Computed values

substrate-free ZrO₂ film with a thickness of 8 cation layers, cut parallel to the (011) plane of the polar Pca21 crystal, polar axis c, at -3% biaxial strain, bare by r²SCAN+rVV10 (remark: not checked against measurements; it may have no barrier to the lower form; only metastable) -> effective coordination number in cation layer 1 (counted from the polarization's positive face) 4.6, effective coordination number in cation layer 2 (counted from the polarization's positive face) 5.9, effective coordination number in cation layer 3 (counted from the polarization's positive face) 6.2, effective coordination number in cation layer 4 (counted from the polarization's positive face) 6.6, effective coordination number in cation layer 5 (counted from the polarization's positive face) 6.5, effective coordination number in cation layer 6 (counted from the polarization's positive face) 6.7